Calculated properties

| Crystal | Symmetry | Method | ρ [g/cc] | E_hull (compound itself excluded from the hull) [meV/atom] | Cohesive energy Ec [eV per atom] | Fermi-level density of states [per eV per atom] |
|---|---|---|---|---|---|---|
| MnBe3 | Pm-3m | r2SCAN | 3.93 | 72 | 3.77 | 0.32 |